Simulation summary

crystal, space group, case, theory, remark, work function Φ [eV]
(1 0 0) tetragonal BaCuAlSi2 surface, I-4m2, 6.5 Å thick film, r2SCAN+rVV10, -, 3.7
(1 0 0) tetragonal AgSn surface, I4/m, 10.6 Å thick film, DFT-PBEsol, -, 4.3
Pt2AuSn4, -, "(0001) slab, ca. 9 Å thick, in the ordered crystal's own setting, outermost Sn sites occupied by Al", DFT-HSE06, -, 4.5
monoclinic TaMo2Se6, Cm, "2D slab, 2-layer", optB88-vdW, -, 5.6
(0 0 1) tetragonal CaLa4N4 surface, I4/m, 7.9 Å thick film, SG4, -, 2.0
(1 0 0) tetragonal Ti2Pt surface, I4/mmm, 7.8 Å thick film, DFT-PBEsol, -, 3.8
Au5Ag6Ga, -, "(001) slab, ~12 Å slab cut parallel to the {110} planes of the tetragonal parent structure", WC, -, 4.5
(0 0 1) orthorhombic Pd6CuAl2 surface, Fmmm, 6.1 Å thick film, HSE03, -, 4.7
(0001) rhombohedral La2Pd6Al surface, R-3m, 5.8 Å thick film, DFT-PBEsol, -, 4.2
(10-10) trigonal MgZrSb2 surface, P-3m1, 7.1 Å thick film, DFT-PBEsol, -, 4.6
(0 0 1) monoclinic Nb5GaSn2 surface, C2/c, 11.5 Å thick film, DFT-HSE06, -, 4.0
ScInAl, -, "(11-20) slab, ≈14 Å thick, Al → Mg substitution at the outermost Al sites", DFT-PBEsol, -, 4.1
(0001) rhombohedral Cr3Fe surface, R-3m, 4.8 Å thick film, DFT-PBEsol, -, 4.3
TiMo2, I4/mmm, "(110) surface, 8.8 Å film", DFT-r2SCAN, -, 4.5
(0 1 0) orthorhombic CrPt5 surface, Cmmm, 11.7 Å thick film, HISS, doubtful, 5.5
(0 0 1) orthorhombic Hf2N surface, Pnnm, 9.6 Å thick film, HISS+SOC, -, 3.2